First-principles data

ωB97M-V//ωB97X-D3(BJ) gives gas-phase negative ion formation via e⁻ + TaCl2Br3 → TaClBr3⁻ + Cl (remark: not checked against measurements) a thermochemical threshold energy at 0 K of 1.27 eV.
B2GP-PLYP-D3(BJ)//ωB97X-D3(BJ) gives the gas-phase dissociative ionization e⁻ + IrO2I2 → IrO2I + I⁺ + 2 e⁻ (remark: not checked against measurements; includes a large, rough spin-orbit shift; spin-contaminated) a thermochemical threshold energy at 0 K of 10.55 eV.
B2GP-PLYP-D3(BJ)//ωB97X-D3(BJ) predicts that the gas-phase dissociative ionization e⁻ + AlMe2(OAc) → AlMe(OAc)⁺ + CH3 + 2 e⁻ (remark: not checked against measurements) has a thermochemical threshold energy at 0 K of 9.57 eV.
ωB97M-V//ωB97X-D3(BJ) predicts that the gas-phase dissociative ionization e⁻ + Li(dmae) → Li + dmae⁺ (rearranged) + 2 e⁻ (dmae: 2-dimethylaminoethoxo) (remark: not checked against measurements) has a thermochemical threshold energy at 0 K of 9.10 eV.
ωB97M-V//ωB97X-D3(BJ) predicts that gas-phase negative ion formation via e⁻ + MnOF2 → MnOF⁻ + F (remark: not checked against measurements; the double hybrid and the other functionals disagree) has a thermochemical threshold energy at 0 K of 1.73 eV.
ωB97M-V//ωB97X-D3(BJ) predicts that dissociative electron capture by InCl2(OCH2CF3) in the gas phase giving InCl2 + OCH2CF3⁻ (remark: not checked against measurements) has a thermochemical threshold energy at 0 K of 0.68 eV.
PBE0-D3(BJ)//ωB97X-D3(BJ) gives dissociative ionization of gaseous IrF(CO)2 to IrF(CO)⁺ + CO + 2e⁻ by electron impact (remark: not checked against measurements; includes a large, rough spin-orbit shift) a thermochemical threshold energy at 0 K of 12.42 eV.
ωB97M-V//ωB97X-D3(BJ) predicts that the gas-phase dissociative electron attachment e⁻ + YMeCl2 → YCl2⁻ + CH3 (remark: not checked against measurements) has a thermochemical threshold energy at 0 K of 1.38 eV.
B2GP-PLYP-D3(BJ)//ωB97X-D3(BJ) predicts that the gas-phase dissociative ionization e⁻ + NbOBr2 → NbBr2 + O⁺ + 2 e⁻ (remark: not checked against measurements) has a thermochemical threshold energy at 0 K of 21.19 eV.
r²SCAN-D4//ωB97X-D3(BJ) gives H⁻ formation by electron impact on gas-phase PbH3 (ion-pair channel, with PbH2⁺ left as a weakly bound complex) (remark: not checked against measurements) a thermochemical threshold energy at 0 K of 7.54 eV.
B2GP-PLYP-D3(BJ)//ωB97X-D3(BJ) predicts that the gas-phase electron-impact dissociative ionization Mo(CO)5(PH3) + e⁻ → CO⁺ + Mo(CO)4(PH3) + 2e⁻ (remark: not checked against measurements) has a thermochemical threshold energy at 0 K of 15.81 eV.
PBE0-D3(BJ)//ωB97X-D3(BJ) gives the gas-phase ion-pair formation e⁻ + GeHMe3 → GeHMe2⁺ + CH3⁻ + e⁻ (remark: not checked against measurements) a thermochemical threshold energy at 0 K of 10.12 eV.
B2GP-PLYP-D3(BJ)//ωB97X-D3(BJ) gives the gas-phase ion-pair formation e⁻ + GaH(NMe2) → GaH⁺ + NMe2⁻ + e⁻ (remark: not checked against measurements) a thermochemical threshold energy at 0 K of 9.63 eV.
r²SCAN-D4//ωB97X-D3(BJ) gives the gas-phase reaction e + TaCl2I → TaClI + Cl⁺ + 2e (remark: not checked against measurements; a ground state's spin is unsure) a thermochemical threshold energy at 0 K of 17.90 eV.
CCSD(T)//ωB97X-D3(BJ) predicts that the gas-phase reaction e + MoHCl → MoH + Cl⁺ + 2e (remark: not checked against measurements) has a thermochemical threshold energy at 0 K of 16.75 eV.
B2GP-PLYP-D3(BJ)//ωB97X-D3(BJ) predicts that the gas-phase dissociative electron attachment e⁻ + CoCp(C2H4) → Co(C2H4)⁻ + Cp (remark: not checked against measurements; spin-contaminated; a ground state's spin is unsure) has a thermochemical threshold energy at 0 K of 3.78 eV.
PBE0-D3(BJ)//ωB97X-D3(BJ) gives the formation of the Mo(OAc)2⁺/OAc⁻ ion pair in electron collisions with free Mo(OAc)3 molecules (remark: not checked against measurements) a thermochemical threshold energy at 0 K of 8.18 eV.
CCSD(T)//ωB97X-D3(BJ) gives the gas-phase dissociative ionization e⁻ + AlMe2Br → AlMeBr⁺ + CH3 + 2 e⁻ (remark: not checked against measurements) a thermochemical threshold energy at 0 K of 10.38 eV.
r²SCAN-D4//ωB97X-D3(BJ) gives gas-phase negative ion formation via e⁻ + ZrH2F → ZrH2⁻ + F (remark: not checked against measurements) a thermochemical threshold energy at 0 K of 6.23 eV.
PBE0-D3(BJ)//ωB97X-D3(BJ) predicts that the gas-phase dissociative electron attachment e⁻ + CHFClI → CHFCl + I⁻ (remark: not checked against measurements) has a thermochemical threshold energy at 0 K of -0.95 eV.
ωB97M-V//ωB97X-D3(BJ) gives the gas-phase dissociative ionization e⁻ + Ta(vinyl)Cl4 → TaCl4⁺ + C2H3 + 2 e⁻ (remark: not checked against measurements) a thermochemical threshold energy at 0 K of 9.90 eV.
PBE0-D3(BJ)//ωB97X-D3(BJ) gives dissociative electron attachment to gas-phase HI yielding H⁻ and I (remark: not checked against measurements) a thermochemical threshold energy at 0 K of 2.35 eV.
CCSD(T)//ωB97X-D3(BJ) predicts that the gas-phase dissociative electron attachment e⁻ + InEtCl → InEt⁻ + Cl (remark: not checked against measurements) has a thermochemical threshold energy at 0 K of 2.60 eV.
r²SCAN-D4//ωB97X-D3(BJ) predicts that the gas-phase ion-pair formation e⁻ + ZrCpMe2 → ZrMe2⁺ + Cp⁻ + e⁻ (remark: not checked against measurements) has a thermochemical threshold energy at 0 K of 8.82 eV.